DFT results

We ran r2SCAN+rVV10 in VASP on SnBr$_{4}$(ads) on clean Cu(111) (coverage 1.14 per nm², reacted: split into SnBr2 (on Cu) and 2 × Br (on Cu), 2 Br-Sn bonds opened) (remark: this method missed its lab check) and found that its reactive adsorption energy relative to the gas-phase molecule (negative = exothermic) is -4.36 eV. We ran vdW-DF2 on SiH(NMe2)3 adsorbed on bare Ni(111) (coverage 1.20 per nm², reacted: split into SiC6H18N3 (on Ni) and H (on Ni), 1 Si-H bond opened) (remark: the same calculation in r2SCAN+rVV10 missed its lab check; other products may be lower) and found that its reactive adsorption energy relative to the gas-phase molecule (negative = exothermic) is -0.98 eV. When AlCl3 adsorbed on α-cristobalite SiO2(101) with 4.9 OCH3 per nm² (coverage 0.61 per nm², reacted: split into AlCl2 (on O) and CH3Cl (with CH3 from the surface, unbound), 1 Al-Cl bond opened) is calculated with r2SCAN+rVV10 (remark: not checked against measurements; counts from the monomer, though the vapour can be largely dimers; other products may be lower), the reactive adsorption energy relative to the gas-phase molecule (negative = exothermic) is -1.74 eV. We ran HSE06-D3//r2SCAN+rVV10 on AlCl3 on clean monoclinic ZrO2(-111) (coverage 0.75 per nm², reacted: split into AlCl2 (on O and Zr) and Cl (on Zr), 1 Al-Cl bond opened) (remark: not checked against measurements; counts from the monomer, though the vapour can be largely dimers; other products may be lower) and found that its reactive adsorption energy relative to the gas-phase molecule (negative = exothermic) is -3.79 eV. We ran r2SCAN+rVV10 on the SF$_{6}$/NiSi(010) adsorption system, bare substrate, Pnma axes with b < a and b < c (coverage 0.89 per nm², reacted: split into SF3 (on Ni) and 3 × F (on Si), 3 S-F bonds opened) (remark: not checked against measurements; the thin slab distorts; the surface is metastable, as it has a lower form; other products may be lower) and found that its reactive adsorption energy relative to the gas-phase molecule (negative = exothermic) is -7.09 eV. When BuPO3H2 adsorbed on Si0.5Ge0.5(100)-(2×1), with one H on each dimer atom (coverage 0.41 per nm², reacted: split into C4H10PO3 (on Si) and H (on Ge), 1 O-H bond opened) is calculated with HSE06-D3//r2SCAN+rVV10 (remark: not checked against measurements; one random arrangement of the alloy; other products may be lower), the reactive adsorption energy relative to the gas-phase molecule (negative = exothermic) is -1.17 eV. We ran r2SCAN+rVV10 on SiH$_{2}$Cl$_{2}$/Ge(100)-(2×1) with OH and H on opposite ends of each dimer and every OH on the same side of the row (coverage 0.78 per nm², reacted: split into SiOH2Cl2 (with OH from the surface, unbound) and H (on Ge), 1 Si-H bond opened) (remark: not checked against measurements; other products may be lower) and found that its reactive adsorption energy relative to the gas-phase molecule (negative = exothermic) is -1.59 eV. We ran r2SCAN+rVV10 on tricarbonyl(1,3-cyclohexadiene)ruthenium adsorbed on bare W(110) (coverage 0.88 per nm², reacted: split into RuC8H8O2 (on W) and CO (on W), 1 Ru-C bond opened) (remark: this method missed its lab check; other products may be lower) and found that its reactive adsorption energy relative to the gas-phase molecule (negative = exothermic) is -6.06 eV. When O adatom on OH/H-terminated GaAs(110) (one OH per top Ga, one H per top As) (coverage 0.74 per nm², reacted: OH (with H from the surface, on As)) is calculated with r2SCAN+rVV10 (remark: not checked against measurements; the surface is metastable, as it has a lower form; other products may be lower), the reactive adsorption energy relative to the gas-phase molecule (negative = exothermic) is -5.19 eV. When AlMe2Cl adsorbed on bare wurtzite ZnO(10-10) (coverage 0.75 per nm², reacted: split into AlCH3Cl (on O and Zn) and CH3 (on Zn), 1 Al-C bond opened) is calculated with r2SCAN+rVV10 (remark: not checked against measurements; counts from the monomer, though the vapour can be largely dimers; other products may be lower), the reactive adsorption energy relative to the gas-phase molecule (negative = exothermic) is -3.26 eV. When AlEt3 adsorbed on bare CoSi2(111), ending in a Si-Co-Si trilayer (coverage 0.91 per nm², reacted: split into AlC2H5 (on Co and Si) and 2 × C2H5 (on Si), 2 Al-C bonds opened) is calculated with r2SCAN+rVV10 (remark: not checked against measurements; counts from the monomer, though the vapour can be largely dimers; other products may be lower), the reactive adsorption energy relative to the gas-phase molecule (negative = exothermic) is -3.79 eV. We ran r2SCAN+rVV10 on HCl adsorbed on bare bixbyite-structured In$_{2}$O$_{3}$(111) (coverage 0.56 per nm², reacted: split into Cl (on In) and H (on O), 1 Cl-H bond opened) (remark: not checked against measurements; other products may be lower) and found that its reactive adsorption energy relative to the gas-phase molecule (negative = exothermic) is -2.81 eV. When AlCl3 adsorbed on bare Ru(0001) (coverage 0.99 per nm², reacted: split into AlCl2 (on Ru) and Cl (on Ru), 1 Al-Cl bond opened) is calculated with r2SCAN+rVV10 (remark: this method missed its lab check; counts from the monomer, though the vapour can be largely dimers; other products may be lower), the reactive adsorption energy relative to the gas-phase molecule (negative = exothermic) is -2.96 eV. When SiH(NMe2)3 adsorbed on bare NiAl(110) (coverage 1.08 per nm², reacted: split into SiC6H18N3 (on Al and Ni) and H (on Ni), 1 Si-H bond opened) is calculated with vdW-DF2 (remark: the same calculation in r2SCAN+rVV10 missed its lab check; other products may be lower), the reactive adsorption energy relative to the gas-phase molecule (negative = exothermic) is -0.60 eV. We ran HSE06-D3//r2SCAN+rVV10 on CF$_{2}$ adsorbed on hydroxylated hexagonal La$_{2}$O$_{3}$(0001) with 10.0 OH per nm² (coverage 0.83 per nm², reacted: split into CO (with O from the surface, unbound) and 2 × F (on La), 2 C-F bonds opened) (remark: not checked against measurements; one of several forms of this termination; the surface is metastable, as it has a lower form; other products may be lower) and found that its reactive adsorption energy relative to the gas-phase molecule (negative = exothermic) is -4.40 eV. When H$_{2}$O$_{2}$ on mono-H-terminated Si(100)-(2×1), both dimer atoms carrying one H each (coverage 0.85 per nm², reacted: split into O (on Si) and OH2 (unbound), 1 O-O and 1 O-H bonds opened and 1 O-H bond formed) is calculated with rev-vdW-DF2//r2SCAN+rVV10 (remark: not checked against measurements; other products may be lower), the reactive adsorption energy relative to the gas-phase molecule (negative = exothermic) is -5.10 eV.